Computed values

A surface Mo atom (bonded to 2 O and 10 Mo, and to O of the adsorbate; 1.1 Å below the adsorbate-free surface's top heavy atom) beside intact adsorbed BuOH on Mo(110)-(2×1) with 0.5 ML of O in threefold hollow sites (coverage 0.89 × 10¹⁴ cm⁻²) was studied in r2SCAN on r2SCAN+rVV10 geometries, where its Bader charge of Mo (ground state) equals 0.69 e and its Bader charge of Mo (with the core hole, counting its charge) equals 0.24 e.

Within r2SCAN on r2SCAN+rVV10 geometries, a Mo atom (in Cl2MoO; bonded to O and 2 Cl, and to 2 N of the surface) of reacted MoO2Cl2 (split into Cl2MoO (on N) and O (on Si)) on (NH2 + H)/Si(100)-(2×1) (one pair per dimer, all NH2 on one side of the row) (coverage 0.85 × 10¹⁴ cm⁻²) (remark: other products may be lower) is found to have a Bader charge of Mo (ground state) of 1.93 e.